DFT results

rev-vdW-DF2 run on IrCl adsorbed on (110)-oriented, Al/Ir-terminated IrAl after prior adsorption of 4.9 I atoms per nm², 1.02 nm² of surface per periodic cell finished: d(Ir_ads–Al_surf), shortest = 2.36 Å, shortest Ir_ads–Ir_surf distance = 2.79 Å, d(Cl_ads–Ir_surf), shortest = 2.49 Å, d(Ir–Cl) in the adsorbate = 2.31 Å